Computed values

Crystal	Space group	System	Theory	Remark	Result	measured
Ti2Nb2SeS	Imma	-	HSE06+D3(BJ)	-	DOS near E_F (about ±0.4 eV) 0.430 states/eV per atom	-
CsSiTe3	P-1	-	PET-OMat-S+D3(BJ) (machine-learned potential)	-	Hill shear modulus 6.26 GPa; VRH Young's modulus 16.38 GPa; Poisson's ratio (Hill) 0.308; longitudinal wave velocity of the polycrystalline aggregate 2.172 km/s; v_t (polycrystal) 1.145 km/s; Θ_D (elastic) 113.5 K	-
LaCN2F	Cmcm	-	r2SCAN	without LO-TO splitting	highest optical phonon frequency at Γ 2121 1/cm	-
Bi2Sb2S3Se3	R3m	-	r2SCAN+D3(BJ)	without LO-TO splitting	highest optical phonon frequency at Γ 265 1/cm	-
NbCu	P63/mmc	-	HISS	-	bulk modulus B 166 GPa	-
Sn3STe2Se3	P1	-	HSE06+D3(BJ)	-	atomic volume 26.1 Å³/atom	-
TlCu3O2	P2	-	MACE-MPA-0+D3(BJ) (machine-learned potential)	without LO-TO splitting	highest optical phonon frequency at Γ 651 1/cm	-
η-Hf3N2	R-3m	-	HSE06	without LO-TO splitting	highest optical phonon frequency at Γ 531 1/cm	-
ZnSnAsSb	R3m	-	r2SCAN+D3(BJ)	-	atomic volume 27.8 Å³/atom	-
CdHg4SeTe4	R3m	+3% biaxial strain in the (11-20) plane	r2SCAN	-	calculated energy gap 0.00 eV	-
ordered Mg0.5Zn0.5Se	P3m1	-3% uniaxial strain along [0001]	r2SCAN	-	E_strain 5.573 meV atom⁻¹; uniaxial stress (tension positive) -2.348 GPa	-
ordered Sn0.5Ge0.5S2	P21	-	PET-MAD-S 1.6 (machine-learned potential)	-	v_t (polycrystal) 1.577 km/s; Θ_D (elastic) 174.1 K	-
Cr2O	P-3m1	-	PBEsol	not the ground state; doubtful	DOS near E_F (about ±0.2 eV) 1.290 states/eV per atom; ⟨v_F⟩ 2.681 10⁵ m/s	-
Zr2Ge	I4/mcm	-	BEEF-vdW	-	atomic volume 20.2 Å³/atom	-
platinum disulfide	R-3m	-3.6% biaxial strain in the (0001) plane	GW (G0W0@PBE)	-	calculated energy gap 1.38 eV	unstrained PtS2 (P-3m1): band gap = 0.95 eV
Pb2SnSSe2	I4mm	-	PBEsol	-	atomic volume 26.8 Å³/atom	-